Relaxed structures from a DFT study of S at the Σ5 (210)[001] symmetric tilt grain boundary in fcc Au

They can include metastable forms and reference structures, such as a clean host or a free molecule. Learned potentials proposed many of the starting structures, and made any amorphous part.

A periodic cell (Au115S), relaxed in r2SCAN with the first 14 atoms held:
116
Lattice="8.249 0 0 0 9.2226 0 0 0 27.4484" pbc="T T T"
Au 1.565 3.724 0.496
Au 4.618 3.721 0.494
Au 3.091 1.327 0.609
Au 7.217 8.387 0.556
Au 7.221 1.814 1.338
Au 5.208 6.375 1.347
Au 0.982 6.38 1.353
Au 0.982 1.768 26.095
Au 5.208 1.764 26.102
Au 7.221 6.426 26.11
Au 3.091 5.938 26.84
Au 7.217 3.776 26.893
Au 1.565 8.335 26.952
Au 4.618 8.333 26.954
Au 1.11 0.039 2.189
Au 5.053 0.04 2.189
Au 7.199 4.548 2.218
Au 3.077 4.751 2.512
Au 1.031 2.772 3.123
Au 5.106 2.768 3.121
Au 7.198 7.388 3.184
Au 3.076 7.476 3.155
Au 3.062 0.999 4.012
Au 7.178 0.936 4.064
Au 0.941 5.552 4.148
Au 5.171 5.564 4.149
Au 7.161 3.688 5.043
Au 0.997 8.352 4.997
Au 5.106 8.352 4.991
Au 3.041 3.681 5.103
Au 0.963 1.876 5.917
Au 5.094 1.873 5.931
Au 3.025 6.491 5.936
Au 7.163 6.514 5.957
Au 3.028 0.05 6.845
Au 7.146 0.058 6.843
Au 0.955 4.639 6.889
Au 5.082 4.652 6.885
Au 3.001 2.797 7.84
Au 7.108 2.801 7.821
Au 0.97 7.446 7.785
Au 5.058 7.447 7.761
Au 0.921 0.989 8.694
Au 3.017 5.582 8.709
Au 7.141 5.602 8.679
Au 5.014 0.979 8.75
Au 7.099 8.369 9.592
Au 5.052 3.736 9.686
Au 0.91 3.779 9.661
Au 2.987 8.375 9.669
Au 0.999 6.528 10.533
Au 5.057 6.496 10.537
Au 6.989 1.881 10.58
Au 2.87 2.003 10.586
Au 0.903 0.06 11.447
Au 7.087 4.711 11.424
Au 3.159 4.72 11.53
Au 4.996 9.092 11.512
Au 7.199 7.403 12.325
Au 0.658 2.789 12.428
Au 2.876 7.562 12.601
S 3.768 1.598 12.851
Au 5.325 3.403 13.101
Au 6.94 0.806 13.231
Au 1.036 5.4 13.159
Au 1.376 0.759 14.179
Au 6.742 5.497 14.234
Au 3.67 5.491 14.264
Au 5.238 7.915 14.351
Au 7.464 2.831 15.035
Au 3.218 2.756 15.147
Au 1.26 7.362 15.064
Au 1.211 4.631 15.934
Au 7.357 9.114 15.85
Au 3.342 9.135 15.965
Au 5.28 4.421 16.242
Au 5.368 1.678 16.8
Au 7.374 6.4 16.827
Au 1.153 1.77 16.868
Au 3.284 6.412 16.913
Au 5.348 8.194 17.708
Au 1.156 8.257 17.794
Au 3.156 3.621 17.878
Au 7.406 3.632 17.857
Au 3.239 0.874 18.705
Au 7.343 0.867 18.703
Au 1.147 5.513 18.772
Au 5.289 5.517 18.825
Au 5.26 2.732 19.638
Au 3.209 7.348 19.631
Au 7.329 7.342 19.641
Au 1.135 2.713 19.688
Au 1.128 9.181 20.549
Au 5.264 9.184 20.532
Au 3.183 4.583 20.62
Au 7.312 4.585 20.619
Au 3.183 1.813 21.499
Au 7.282 1.824 21.473
Au 1.104 6.431 21.546
Au 5.235 6.43 21.558
Au 1.095 3.678 22.45
Au 7.284 8.249 22.419
Au 3.167 8.255 22.355
Au 5.211 3.679 22.454
Au 1.024 0.911 23.282
Au 5.258 0.899 23.297
Au 7.268 5.501 23.397
Au 3.129 5.571 23.428
Au 7.247 2.741 24.265
Au 3.126 2.842 24.289
Au 1.095 7.351 24.341
Au 5.156 7.359 24.334
Au 3.108 0.131 24.938
Au 7.241 9.149 25.234
Au 1.138 4.628 25.26
Au 5.077 4.643 25.262

A periodic cell (Au115S), relaxed in r2SCAN with the first 14 atoms held:
116
Lattice="8.249 0 0 0 9.2226 0 0 0 27.4484" pbc="T T T"
Au 1.565 3.724 0.496
Au 4.618 3.721 0.494
Au 3.091 1.327 0.609
Au 7.217 8.387 0.556
Au 7.221 1.814 1.338
Au 5.208 6.375 1.347
Au 0.982 6.38 1.353
Au 0.982 1.768 26.095
Au 5.208 1.764 26.102
Au 7.221 6.426 26.11
Au 3.091 5.938 26.84
Au 7.217 3.776 26.893
Au 1.565 8.335 26.952
Au 4.618 8.333 26.954
Au 1.133 0.03 2.191
Au 5.08 0.046 2.187
Au 7.242 4.545 2.22
Au 3.115 4.748 2.511
Au 1.094 2.762 3.116
Au 5.167 2.771 3.127
Au 3.121 7.475 3.147
Au 7.253 7.382 3.187
Au 3.135 0.998 4.012
Au 7.273 0.933 4.063
Au 5.266 5.555 4.141
Au 1.031 5.557 4.159
Au 7.29 3.681 5.044
Au 1.101 8.35 5.004
Au 5.21 8.351 4.982
Au 3.174 3.69 5.103
Au 1.118 1.879 5.917
Au 5.244 1.868 5.927
Au 3.182 6.496 5.926
Au 7.303 6.507 5.967
Au 3.195 0.05 6.838
Au 7.31 0.054 6.851
Au 1.128 4.644 6.895
Au 5.271 4.646 6.887
Au 3.24 2.799 7.829
Au 7.345 2.806 7.827
Au 1.138 7.444 7.781
Au 5.273 7.449 7.764
Au 1.171 0.995 8.689
Au 5.337 0.982 8.749
Au 3.211 5.605 8.678
Au 7.332 5.582 8.718
Au 3.246 8.373 9.595
Au 5.304 3.741 9.69
Au 1.195 3.783 9.662
Au 7.367 8.377 9.659
Au 1.108 6.528 10.536
Au 5.298 6.499 10.542
Au 3.35 1.885 10.565
Au 7.483 2.014 10.588
Au 1.197 0.07 11.448
Au 3.275 4.714 11.425
Au 7.203 4.725 11.548
Au 5.352 9.098 11.503
Au 3.151 7.414 12.326
Au 1.445 2.799 12.427
Au 7.479 7.566 12.585
S 6.561 1.608 12.839
Au 5.043 3.427 13.129
Au 3.41 0.823 13.228
Au 1.086 5.408 13.172
Au 0.724 0.774 14.177
Au 3.63 5.518 14.236
Au 6.698 5.518 14.276
Au 5.121 7.941 14.339
Au 2.896 2.846 15.031
Au 0.827 7.377 15.063
Au 7.133 2.771 15.156
Au 2.999 9.127 15.847
Au 0.894 4.647 15.94
Au 7.007 9.152 15.964
Au 5.081 4.441 16.25
Au 4.982 1.693 16.803
Au 2.976 6.42 16.826
Au 0.951 1.787 16.863
Au 7.069 6.427 16.928
Au 5.002 8.208 17.711
Au 2.942 3.646 17.847
Au 0.944 8.271 17.793
Au 7.192 3.629 17.896
Au 2.999 0.878 18.705
Au 7.105 0.882 18.703
Au 0.95 5.521 18.776
Au 5.056 5.528 18.832
Au 5.066 2.737 19.644
Au 3.013 7.343 19.631
Au 7.135 7.364 19.648
Au 0.97 2.724 19.686
Au 0.955 9.188 20.548
Au 5.079 9.191 20.532
Au 3.026 4.587 20.624
Au 7.155 4.596 20.623
Au 3.043 1.82 21.505
Au 7.156 1.829 21.467
Au 0.974 6.436 21.545
Au 5.103 6.442 21.564
Au 5.105 3.683 22.449
Au 3.039 8.261 22.36
Au 7.168 8.257 22.418
Au 0.993 3.685 22.459
Au 0.939 0.906 23.292
Au 5.176 0.91 23.288
Au 7.185 5.508 23.392
Au 3.064 5.575 23.439
Au 7.192 2.743 24.261
Au 3.073 2.848 24.292
Au 1.039 7.363 24.334
Au 5.099 7.357 24.341
Au 3.08 0.138 24.942
Au 7.202 9.149 25.235
Au 1.109 4.64 25.262
Au 5.056 4.636 25.26

A periodic cell (Au115S), relaxed in r2SCAN with the first 14 atoms held:
116
Lattice="8.249 0 0 0 9.2226 0 0 0 27.4484" pbc="T T T"
Au 1.565 3.724 0.496
Au 4.618 3.721 0.494
Au 3.091 1.327 0.609
Au 7.217 8.387 0.556
Au 7.221 1.814 1.338
Au 5.208 6.375 1.347
Au 0.982 6.38 1.353
Au 0.982 1.768 26.095
Au 5.208 1.764 26.102
Au 7.221 6.426 26.11
Au 3.091 5.938 26.84
Au 7.217 3.776 26.893
Au 1.565 8.335 26.952
Au 4.618 8.333 26.954
Au 1.116 0.024 2.182
Au 5.062 0.028 2.186
Au 7.212 4.544 2.21
Au 3.086 4.747 2.507
Au 1.046 2.751 3.109
Au 5.115 2.752 3.106
Au 7.207 7.356 3.184
Au 3.086 7.458 3.153
Au 7.201 0.901 4.043
Au 3.077 0.971 4
Au 5.192 5.53 4.147
Au 0.959 5.523 4.155
Au 7.192 3.652 5.02
Au 1.018 8.301 4.981
Au 5.132 8.301 4.985
Au 3.058 3.652 5.086
Au 1.001 1.828 5.895
Au 5.123 1.839 5.877
Au 3.067 6.432 5.941
Au 7.187 6.444 5.976
Au 3.06 9.206 6.81
Au 7.19 9.217 6.8
Au 0.986 4.582 6.903
Au 5.116 4.591 6.884
Au 3.039 2.748 7.816
Au 7.183 2.756 7.784
Au 1.012 7.352 7.754
Au 5.103 7.363 7.782
Au 5.109 0.92 8.591
Au 0.995 0.918 8.659
Au 3.037 5.494 8.732
Au 7.155 5.503 8.734
Au 7.243 8.26 9.526
Au 3.007 8.282 9.613
Au 5.082 3.619 9.661
Au 0.954 3.654 9.691
Au 7.088 1.851 10.525
Au 3.027 1.781 10.585
Au 5.019 6.36 10.582
Au 1.046 6.452 10.555
Au 5.158 9.094 11.193
Au 0.931 0.084 11.48
Au 3.032 4.506 11.486
Au 7.017 4.621 11.494
Au 7.177 7.377 12.269
Au 0.668 2.819 12.46
Au 2.959 7.634 12.521
S 4.5 3.402 13.121
Au 6.847 0.815 13.2
Au 1.005 5.486 13.173
Au 3.868 0.971 13.282
Au 1.232 0.832 14.238
Au 6.694 5.479 14.205
Au 3.613 5.625 14.317
Au 5.262 7.911 14.365
Au 7.393 2.855 15.02
Au 1.274 7.431 15.076
Au 3.125 2.904 15.182
Au 7.306 9.204 15.876
Au 3.327 0.014 15.967
Au 1.091 4.722 15.957
Au 5.258 4.542 16.287
Au 5.337 1.794 16.827
Au 7.293 6.51 16.794
Au 1.16 1.868 16.901
Au 3.229 6.493 16.954
Au 5.292 8.284 17.744
Au 1.113 8.328 17.788
Au 3.126 3.711 17.916
Au 7.369 3.695 17.862
Au 3.217 0.927 18.718
Au 7.321 0.929 18.709
Au 1.086 5.578 18.775
Au 5.244 5.59 18.868
Au 7.296 7.398 19.64
Au 1.1 2.771 19.699
Au 5.231 2.788 19.657
Au 3.159 7.401 19.655
Au 5.239 0.008 20.549
Au 1.1 0.006 20.552
Au 3.143 4.635 20.644
Au 7.282 4.633 20.629
Au 3.156 1.854 21.5
Au 7.26 1.863 21.482
Au 1.074 6.471 21.554
Au 5.211 6.475 21.579
Au 3.143 8.291 22.367
Au 7.268 8.285 22.421
Au 1.075 3.714 22.46
Au 5.192 3.713 22.462
Au 1.012 0.936 23.288
Au 5.239 0.928 23.302
Au 7.253 5.527 23.399
Au 3.114 5.598 23.446
Au 7.237 2.757 24.267
Au 3.116 2.861 24.292
Au 1.08 7.372 24.343
Au 5.147 7.377 24.34
Au 3.102 0.147 24.946
Au 7.232 9.158 25.235
Au 1.129 4.64 25.263
Au 5.075 4.651 25.264

A periodic cell (Au115S), relaxed in r2SCAN with the first 14 atoms held:
116
Lattice="8.249 0 0 0 9.2226 0 0 0 27.4484" pbc="T T T"
Au 1.565 3.724 0.496
Au 4.618 3.721 0.494
Au 3.091 1.327 0.609
Au 7.217 8.387 0.556
Au 7.221 1.814 1.338
Au 5.208 6.375 1.347
Au 0.982 6.38 1.353
Au 0.982 1.768 26.095
Au 5.208 1.764 26.102
Au 7.221 6.426 26.11
Au 3.091 5.938 26.84
Au 7.217 3.776 26.893
Au 1.565 8.335 26.952
Au 4.618 8.333 26.954
Au 1.123 0.025 2.191
Au 5.071 0.032 2.189
Au 7.224 4.544 2.21
Au 3.1 4.751 2.506
Au 1.068 2.752 3.111
Au 5.139 2.754 3.116
Au 7.227 7.356 3.185
Au 3.105 7.464 3.158
Au 3.107 0.975 4
Au 7.237 0.897 4.055
Au 0.995 5.529 4.159
Au 5.224 5.524 4.152
Au 7.238 3.646 5.024
Au 1.056 8.3 4.997
Au 5.18 8.296 4.995
Au 3.106 3.648 5.084
Au 1.052 1.824 5.906
Au 5.191 1.827 5.896
Au 3.128 6.434 5.948
Au 7.234 6.441 5.976
Au 3.128 9.209 6.804
Au 7.256 9.201 6.839
Au 1.044 4.579 6.894
Au 5.177 4.579 6.893
Au 3.129 2.739 7.811
Au 7.251 2.737 7.808
Au 1.064 7.334 7.764
Au 5.19 7.364 7.811
Au 5.21 0.912 8.626
Au 1.068 0.914 8.679
Au 3.127 5.49 8.732
Au 7.21 5.493 8.738
Au 1.033 3.663 9.629
Au 3.081 8.237 9.562
Au 7.355 8.224 9.617
Au 5.199 3.609 9.707
Au 3.194 1.771 10.548
Au 7.21 1.806 10.63
Au 5.18 6.322 10.627
Au 1.113 6.431 10.59
Au 5.247 9.05 11.194
Au 1.161 0.013 11.462
Au 3.161 4.508 11.46
Au 7.196 4.57 11.514
Au 1.107 2.719 12.304
Au 7.522 7.521 12.547
S 3.821 7.563 12.739
Au 5.179 3.269 13.03
Au 3.655 0.907 13.243
Au 1.061 5.322 13.189
Au 6.649 0.878 13.276
Au 3.635 5.475 14.115
Au 1.008 0.82 14.236
Au 6.701 5.445 14.181
Au 5.27 7.867 14.713
Au 2.993 2.909 14.997
Au 0.928 7.388 15.026
Au 7.205 2.841 15.113
Au 3.088 0.054 15.938
Au 7.191 0.083 16.019
Au 0.983 4.693 15.966
Au 5.106 4.506 16.211
Au 3.064 6.502 16.764
Au 7.111 6.498 16.811
Au 5.096 1.8 16.904
Au 1.019 1.903 16.904
Au 5.102 8.279 17.711
Au 1.019 8.31 17.785
Au 3.013 3.725 17.864
Au 7.227 3.72 17.892
Au 3.067 0.946 18.744
Au 0.993 5.584 18.749
Au 7.199 0.951 18.759
Au 5.115 5.585 18.807
Au 3.071 7.388 19.609
Au 7.191 7.402 19.612
Au 1.021 2.796 19.703
Au 5.13 2.802 19.678
Au 5.136 0.002 20.53
Au 1.012 0.003 20.553
Au 3.068 4.645 20.628
Au 7.203 4.65 20.63
Au 3.083 1.861 21.523
Au 7.201 1.873 21.492
Au 1.014 6.473 21.534
Au 5.146 6.478 21.544
Au 3.078 8.286 22.354
Au 7.207 8.286 22.405
Au 1.025 3.722 22.47
Au 5.133 3.719 22.46
Au 0.969 0.931 23.294
Au 5.199 0.929 23.289
Au 7.208 5.535 23.394
Au 3.087 5.602 23.442
Au 7.207 2.762 24.269
Au 3.089 2.865 24.307
Au 1.051 7.38 24.33
Au 5.125 7.379 24.328
Au 3.09 0.146 24.942
Au 7.214 9.16 25.232
Au 5.063 4.649 25.261
Au 1.117 4.652 25.264

A periodic cell (Au115S), relaxed in r2SCAN with the first 14 atoms held:
116
Lattice="8.249 0 0 0 9.2226 0 0 0 27.4484" pbc="T T T"
Au 1.565 3.724 0.496
Au 4.618 3.721 0.494
Au 3.091 1.327 0.609
Au 7.217 8.387 0.556
Au 7.221 1.814 1.338
Au 5.208 6.375 1.347
Au 0.982 6.38 1.353
Au 0.982 1.768 26.095
Au 5.208 1.764 26.102
Au 7.221 6.426 26.11
Au 3.091 5.938 26.84
Au 7.217 3.776 26.893
Au 1.565 8.335 26.952
Au 4.618 8.333 26.954
Au 1.119 0.025 2.188
Au 5.063 0.03 2.19
Au 7.216 4.543 2.213
Au 3.092 4.749 2.504
Au 1.058 2.752 3.113
Au 5.127 2.75 3.113
Au 7.214 7.357 3.187
Au 3.091 7.462 3.157
Au 7.212 0.9 4.047
Au 3.088 0.97 4.008
Au 0.976 5.53 4.157
Au 5.205 5.529 4.153
Au 7.223 3.649 5.021
Au 1.032 8.301 4.994
Au 5.139 8.3 5.002
Au 3.094 3.653 5.085
Au 1.029 1.826 5.904
Au 5.145 1.832 5.892
Au 3.101 6.433 5.951
Au 7.202 6.45 5.98
Au 3.076 9.198 6.836
Au 7.213 9.218 6.806
Au 1.034 4.585 6.891
Au 5.165 4.583 6.894
Au 3.083 2.745 7.823
Au 7.212 2.753 7.792
Au 1.041 7.333 7.767
Au 5.135 7.368 7.82
Au 5.127 0.923 8.611
Au 1.026 0.923 8.678
Au 3.132 5.503 8.748
Au 7.211 5.495 8.735
Au 7.267 8.244 9.542
Au 1.058 3.674 9.635
Au 2.983 8.23 9.637
Au 5.141 3.622 9.71
Au 7.155 1.786 10.53
Au 3.122 1.812 10.626
Au 5.15 6.337 10.647
Au 0.981 6.44 10.603
Au 5.107 9.088 11.174
Au 0.921 0.01 11.46
Au 7.187 4.517 11.46
Au 3.143 4.562 11.519
Au 0.977 2.716 12.315
Au 2.797 7.536 12.583
S 6.484 7.531 12.69
Au 5.175 3.264 13.026
Au 6.719 0.903 13.223
Au 1.034 5.318 13.196
Au 3.715 0.88 13.275
Au 6.702 5.474 14.115
Au 1.106 0.812 14.238
Au 3.646 5.439 14.177
Au 5.068 7.867 14.694
Au 7.343 2.898 15.002
Au 1.15 7.384 15.041
Au 3.135 2.84 15.11
Au 7.247 0.055 15.921
Au 3.155 0.074 16.024
Au 1.103 4.685 15.969
Au 5.237 4.503 16.212
Au 3.228 6.491 16.814
Au 7.267 6.502 16.758
Au 5.24 1.798 16.902
Au 1.072 1.896 16.904
Au 5.239 8.273 17.709
Au 1.063 8.31 17.786
Au 3.109 3.721 17.884
Au 7.321 3.716 17.874
Au 7.264 0.937 18.736
Au 1.089 5.586 18.746
Au 3.135 0.949 18.763
Au 5.222 5.577 18.809
Au 3.14 7.393 19.602
Au 7.261 7.389 19.617
Au 1.074 2.794 19.699
Au 5.189 2.796 19.681
Au 5.199 9.219 20.532
Au 1.058 0.002 20.552
Au 3.128 4.645 20.636
Au 7.263 4.646 20.624
Au 3.128 1.859 21.524
Au 7.241 1.869 21.488
Au 1.059 6.473 21.533
Au 5.184 6.474 21.547
Au 3.121 8.287 22.346
Au 7.24 8.28 22.413
Au 1.062 3.718 22.463
Au 5.176 3.715 22.464
Au 0.996 0.929 23.288
Au 5.225 0.924 23.295
Au 7.238 5.532 23.392
Au 3.105 5.6 23.442
Au 7.228 2.76 24.267
Au 3.105 2.86 24.305
Au 1.069 7.375 24.331
Au 5.139 7.377 24.329
Au 3.097 0.139 24.94
Au 7.228 9.161 25.234
Au 1.124 4.646 25.261
Au 5.07 4.648 25.262

A periodic cell (Au115S), relaxed in r2SCAN with the first 14 atoms held:
116
Lattice="8.249 0 0 0 9.2226 0 0 0 27.4484" pbc="T T T"
Au 1.565 3.724 0.496
Au 4.618 3.721 0.494
Au 3.091 1.327 0.609
Au 7.217 8.387 0.556
Au 7.221 1.814 1.338
Au 5.208 6.375 1.347
Au 0.982 6.38 1.353
Au 0.982 1.768 26.095
Au 5.208 1.764 26.102
Au 7.221 6.426 26.11
Au 3.091 5.938 26.84
Au 7.217 3.776 26.893
Au 1.565 8.335 26.952
Au 4.618 8.333 26.954
Au 1.125 0.025 2.187
Au 5.068 0.032 2.182
Au 7.227 4.545 2.217
Au 3.099 4.743 2.51
Au 1.072 2.747 3.114
Au 5.142 2.755 3.115
Au 3.105 7.459 3.144
Au 7.238 7.352 3.182
Au 3.107 0.972 4.004
Au 7.239 0.902 4.052
Au 0.996 5.509 4.176
Au 5.231 5.516 4.15
Au 7.247 3.64 5.044
Au 1.065 8.298 4.986
Au 5.183 8.297 4.973
Au 3.117 3.646 5.096
Au 1.052 1.825 5.918
Au 5.193 1.826 5.891
Au 3.123 6.428 5.925
Au 7.241 6.434 5.973
Au 3.126 9.213 6.805
Au 7.265 9.21 6.821
Au 1.062 4.557 6.936
Au 5.206 4.572 6.902
Au 1.056 7.352 7.748
Au 5.186 7.361 7.745
Au 3.148 2.716 7.821
Au 7.278 2.739 7.856
Au 5.223 0.91 8.626
Au 1.073 0.914 8.71
Au 3.132 5.507 8.7
Au 7.271 5.475 8.761
Au 3.085 8.277 9.541
Au 7.293 8.271 9.594
Au 5.194 3.6 9.689
Au 1.16 3.665 9.695
Au 5.174 6.42 10.506
Au 1.062 6.461 10.536
Au 3.181 1.86 10.639
Au 7.171 1.744 10.662
Au 5.139 9.075 11.241
Au 1.132 0.039 11.489
Au 3.274 4.627 11.51
Au 6.973 4.703 11.575
S 0.55 3.047 12.119
Au 3.06 7.442 12.412
Au 7.319 7.54 12.452
Au 1.05 5.397 13.149
Au 3.574 0.869 13.241
Au 5.085 3.283 13.166
Au 6.506 0.86 13.357
Au 0.936 1.112 14.115
Au 3.604 5.475 14.228
Au 6.688 5.539 14.259
Au 5.089 7.865 14.526
Au 0.926 7.561 14.835
Au 3.024 2.855 15.12
Au 7.155 2.877 15.16
Au 3.028 0.047 15.889
Au 0.986 4.753 15.913
Au 7.153 0.051 15.953
Au 5.125 4.543 16.273
Au 3.043 6.543 16.769
Au 7.186 6.538 16.83
Au 5.089 1.787 16.915
Au 0.987 1.921 16.892
Au 0.995 8.339 17.739
Au 5.099 8.275 17.683
Au 2.998 3.755 17.881
Au 7.245 3.753 17.916
Au 3.048 0.949 18.715
Au 7.184 0.948 18.723
Au 1.008 5.612 18.749
Au 5.125 5.609 18.838
Au 3.062 7.417 19.591
Au 7.189 7.419 19.62
Au 1.012 2.798 19.698
Au 5.118 2.812 19.67
Au 1 0.013 20.541
Au 5.129 0.015 20.523
Au 3.063 4.661 20.634
Au 7.206 4.662 20.641
Au 3.079 1.866 21.503
Au 7.19 1.877 21.477
Au 1.011 6.486 21.538
Au 5.137 6.492 21.558
Au 3.074 8.298 22.342
Au 7.201 8.295 22.405
Au 1.021 3.725 22.466
Au 5.134 3.726 22.456
Au 0.968 0.937 23.288
Au 5.193 0.934 23.288
Au 7.208 5.541 23.399
Au 3.083 5.609 23.442
Au 7.205 2.761 24.263
Au 3.088 2.864 24.293
Au 1.05 7.384 24.331
Au 5.119 7.38 24.333
Au 3.088 0.144 24.939
Au 7.212 9.159 25.228
Au 5.061 4.649 25.259
Au 1.119 4.654 25.265

A periodic cell (Au115S), relaxed in r2SCAN with the first 14 atoms held:
116
Lattice="8.249 0 0 0 9.2226 0 0 0 27.4484" pbc="T T T"
Au 1.565 3.724 0.496
Au 4.618 3.721 0.494
Au 3.091 1.327 0.609
Au 7.217 8.387 0.556
Au 7.221 1.814 1.338
Au 5.208 6.375 1.347
Au 0.982 6.38 1.353
Au 0.982 1.768 26.095
Au 5.208 1.764 26.102
Au 7.221 6.426 26.11
Au 3.091 5.938 26.84
Au 7.217 3.776 26.893
Au 1.565 8.335 26.952
Au 4.618 8.333 26.954
Au 1.12 0.031 2.189
Au 5.069 0.037 2.19
Au 7.218 4.547 2.211
Au 3.098 4.759 2.502
Au 1.064 2.765 3.113
Au 5.133 2.764 3.116
Au 7.226 7.373 3.189
Au 3.1 7.474 3.158
Au 3.096 0.987 4.007
Au 7.231 0.914 4.054
Au 5.22 5.545 4.148
Au 0.99 5.546 4.159
Au 7.239 3.675 5.03
Au 1.053 8.326 5
Au 5.16 8.323 5.003
Au 3.096 3.678 5.089
Au 1.044 1.858 5.913
Au 5.175 1.859 5.881
Au 3.118 6.466 5.951
Au 7.226 6.479 5.981
Au 3.097 0.015 6.838
Au 7.251 0.019 6.838
Au 1.045 4.629 6.912
Au 5.175 4.628 6.884
Au 3.107 2.79 7.815
Au 7.239 2.796 7.796
Au 1.061 7.385 7.771
Au 5.17 7.385 7.816
Au 5.176 0.955 8.572
Au 1.047 0.943 8.696
Au 3.116 5.549 8.768
Au 7.233 5.545 8.765
Au 3.101 8.323 9.63
Au 7.255 8.319 9.613
Au 1.048 3.729 9.684
Au 5.172 3.74 9.655
Au 3.093 1.965 10.585
Au 7.245 1.957 10.569
Au 1.054 6.495 10.551
Au 5.173 6.556 10.645
S 5.166 0.513 11.203
Au 1.048 0.078 11.489
Au 3.269 4.638 11.562
Au 7.084 4.638 11.555
Au 1.034 2.797 12.394
Au 7.311 7.447 12.38
Au 3.037 7.45 12.4
Au 3.662 0.846 13.211
Au 6.698 0.848 13.207
Au 5.182 3.342 13.214
Au 1.053 5.4 13.17
Au 1.061 0.795 14.249
Au 3.611 5.512 14.273
Au 6.743 5.518 14.265
Au 5.181 7.858 14.331
Au 3.054 2.823 15.06
Au 7.317 2.83 15.053
Au 1.064 7.378 15.066
Au 3.208 9.18 15.89
Au 7.158 9.181 15.881
Au 1.057 4.665 15.958
Au 5.183 4.459 16.235
Au 5.182 1.747 16.857
Au 1.052 1.843 16.894
Au 3.145 6.466 16.877
Au 7.219 6.469 16.867
Au 5.182 8.249 17.726
Au 1.053 8.311 17.775
Au 3.06 3.682 17.874
Au 7.296 3.681 17.879
Au 3.121 0.903 18.702
Au 7.231 0.9 18.7
Au 1.05 5.555 18.778
Au 5.178 5.555 18.821
Au 3.111 7.374 19.63
Au 7.237 7.378 19.641
Au 1.057 2.752 19.688
Au 5.166 2.766 19.653
Au 1.044 9.209 20.543
Au 5.174 9.215 20.541
Au 3.107 4.615 20.634
Au 7.234 4.617 20.625
Au 3.112 1.837 21.5
Au 7.223 1.848 21.468
Au 1.041 6.454 21.549
Au 5.169 6.457 21.555
Au 3.104 8.276 22.357
Au 7.229 8.271 22.414
Au 1.044 3.699 22.456
Au 5.161 3.698 22.457
Au 0.984 0.924 23.285
Au 5.216 0.92 23.296
Au 7.226 5.519 23.395
Au 3.099 5.59 23.442
Au 7.223 2.751 24.264
Au 3.099 2.853 24.29
Au 1.065 7.368 24.336
Au 5.133 7.367 24.334
Au 3.093 0.141 24.941
Au 7.223 9.154 25.233
Au 1.123 4.639 25.259
Au 5.069 4.642 25.259

A periodic cell (Au116S), relaxed in r2SCAN with the first 14 atoms held:
117
Lattice="8.249 0 0 0 9.2226 0 0 0 27.4484" pbc="T T T"
Au 1.565 3.724 0.496
Au 4.618 3.721 0.494
Au 3.091 1.327 0.609
Au 7.217 8.387 0.556
Au 7.221 1.814 1.338
Au 5.208 6.375 1.347
Au 0.982 6.38 1.353
Au 0.982 1.768 26.095
Au 5.208 1.764 26.102
Au 7.221 6.426 26.11
Au 3.091 5.938 26.84
Au 7.217 3.776 26.893
Au 1.565 8.335 26.952
Au 4.618 8.333 26.954
Au 1.126 0.026 2.172
Au 5.074 0.038 2.166
Au 7.231 4.54 2.191
Au 3.104 4.744 2.494
Au 1.083 2.743 3.086
Au 5.14 2.748 3.09
Au 3.112 7.461 3.111
Au 7.233 7.354 3.167
Au 7.245 0.887 4.026
Au 3.114 0.961 3.983
Au 1.002 5.517 4.127
Au 5.241 5.509 4.121
Au 5.18 8.289 4.949
Au 7.255 3.63 4.983
Au 1.077 8.291 4.955
Au 3.137 3.637 5.056
Au 5.204 1.809 5.846
Au 1.074 1.813 5.855
Au 3.144 6.421 5.879
Au 7.255 6.431 5.925
Au 1.078 4.561 6.835
Au 3.138 9.187 6.78
Au 7.279 9.19 6.775
Au 5.223 4.559 6.85
Au 3.16 2.712 7.749
Au 7.285 2.715 7.738
Au 1.096 7.321 7.708
Au 5.212 7.34 7.71
Au 1.089 0.873 8.627
Au 5.236 0.885 8.568
Au 3.165 5.476 8.634
Au 7.296 5.476 8.665
Au 3.128 8.24 9.505
Au 7.339 8.245 9.51
Au 1.097 3.624 9.561
Au 5.262 3.586 9.633
Au 3.2 1.761 10.439
Au 7.286 1.795 10.504
Au 5.25 6.317 10.464
Au 1.133 6.382 10.522
Au 5.255 9.119 11.208
Au 3.212 4.466 11.34
Au 7.292 4.52 11.441
Au 1.133 9.168 11.511
Au 7.314 7.312 12.194
Au 3.243 7.385 12.172
Au 1.149 2.638 12.269
Au 5.325 3.116 12.89
Au 6.968 0.868 13.123
Au 3.558 0.977 13.095
Au 1.181 5.189 13.215
Au 3.97 5.28 13.865
Au 5.401 7.979 14.107
Au 6.768 5.341 14.16
Au 1.101 0.961 14.452
Au 0.291 7.459 14.725
S 2.753 7.303 14.807
Au 3.035 2.94 15.074
Au 7.135 2.791 15.156
Au 3.492 0.191 15.833
Au 6.983 0.096 16.018
Au 0.906 4.651 16.003
Au 5.091 4.628 16.256
Au 7.115 6.487 16.936
Au 0.978 1.886 17.02
Au 5.129 1.936 17.05
Au 3.013 6.416 17.069
Au 0.957 8.31 17.729
Au 5.096 8.251 17.83
Au 2.991 3.688 17.919
Au 7.196 3.722 17.961
Au 3.036 0.87 18.709
Au 7.176 0.912 18.786
Au 0.953 5.557 18.823
Au 5.114 5.545 18.915
Au 3.033 7.378 19.704
Au 7.178 7.386 19.695
Au 1.01 2.768 19.752
Au 5.1 2.782 19.777
Au 0.998 9.207 20.561
Au 5.114 9.22 20.588
Au 3.046 4.62 20.692
Au 7.197 4.624 20.7
Au 3.062 1.831 21.541
Au 7.196 1.843 21.52
Au 1 6.455 21.589
Au 5.131 6.465 21.612
Au 3.063 8.279 22.39
Au 7.2 8.279 22.444
Au 1.018 3.701 22.507
Au 5.125 3.707 22.507
Au 0.961 0.917 23.314
Au 5.192 0.925 23.319
Au 7.203 5.526 23.429
Au 3.078 5.599 23.484
Au 7.205 2.752 24.282
Au 3.084 2.858 24.327
Au 1.047 7.375 24.352
Au 5.116 7.376 24.356
Au 3.085 0.145 24.954
Au 7.211 9.156 25.249
Au 1.114 4.646 25.278
Au 5.061 4.648 25.279
